Q: What does r2SCAN give for Hf2MoPd (P4/mmm)?
A: The resistivity–mean free path product in the basal plane is 10.50 10⁻¹⁶ Ω m² and the ρλ along the c-axis is 16.73 10⁻¹⁶ Ω m².

Task: estimate the PBEsol result for BaCaAuGa (R3m, #160).
Answer: resistivity–mean free path product in the basal plane 22.22 10⁻¹⁶ Ω m², ρλ along the c-axis 34.44 10⁻¹⁶ Ω m², Voigt-Reuss-Hill Poisson ratio ν_VRH 0.273, speed of sound (longitudinal, polycrystalline) 2.554 km s⁻¹, polycrystalline shear wave velocity 1.426 km s⁻¹ and Debye characteristic temperature from elastic data 147.8 K

Q: What does r2SCAN give for NbIr2Cu (I4/mmm, #139)?
A: The resistivity–mean free path product in the basal plane is 12.53 10⁻¹⁶ Ω m² and the ρλ along the c-axis is 6.484 10⁻¹⁶ Ω m².

Task: estimate the r2SCAN result for MgPt2In (P4/mmm, #123).
Answer: resistivity–mean free path product in the basal plane 17.14 10⁻¹⁶ Ω m² and ρλ along the c-axis 7.538 10⁻¹⁶ Ω m²

Q: What does r2SCAN give for SrCu2Ga (R-3m, #166)?
A: The resistivity–mean free path product in the basal plane is 9.245 10⁻¹⁶ Ω m² and the ρλ along the c-axis is 49.25 10⁻¹⁶ Ω m².

Q: What does r2SCAN+rVV10 give for NiInCu2 (I-4m2, #119)?
A: The resistivity–mean free path product in the basal plane is 7.761 10⁻¹⁶ Ω m² and the ρλ along the c-axis is 6.906 10⁻¹⁶ Ω m².

Task: estimate the r2SCAN result for Zr2O (P-3m1, #164).
Answer: resistivity–mean free path product in the basal plane 25.43 10⁻¹⁶ Ω m² and ρλ along the c-axis 10.97 10⁻¹⁶ Ω m²

Task: estimate the PBEsol result for V2Ir3Al (P4/mmm, #123).
Answer: resistivity–mean free path product in the basal plane 6.801 10⁻¹⁶ Ω m², ρλ along the c-axis 11.03 10⁻¹⁶ Ω m², Voigt-Reuss-Hill Poisson ratio ν_VRH 0.279, speed of sound (longitudinal, polycrystalline) 5.705 km s⁻¹, polycrystalline shear wave velocity 3.158 km s⁻¹ and Debye characteristic temperature from elastic data 440.4 K

Task: estimate the r2SCAN result for RuIrGe2 (P4/mmm, #123).
Answer: resistivity–mean free path product in the basal plane 8.566 10⁻¹⁶ Ω m² and ρλ along the c-axis 10.79 10⁻¹⁶ Ω m²

Task: estimate the PBEsol result for CaNbB4 (P6/mmm, #191).
Answer: resistivity–mean free path product in the basal plane 10.97 10⁻¹⁶ Ω m², ρλ along the c-axis 18.65 10⁻¹⁶ Ω m², Voigt-Reuss-Hill Poisson ratio ν_VRH 0.132, speed of sound (longitudinal, polycrystalline) 9.712 km s⁻¹, polycrystalline shear wave velocity 6.325 km s⁻¹ and Debye characteristic temperature from elastic data 950.4 K

Task: estimate the PBEsol result for Ti2GaN (R3m, #160) (in the Ti2AlN lattice).
Answer: resistivity–mean free path product in the basal plane 14.20 10⁻¹⁶ Ω m² and ρλ along the c-axis 21.67 10⁻¹⁶ Ω m²

Task: estimate the r2SCAN result for BaNiCu (P-6m2, #187).
Answer: resistivity–mean free path product in the basal plane 13.61 10⁻¹⁶ Ω m² and ρλ along the c-axis 42.05 10⁻¹⁶ Ω m²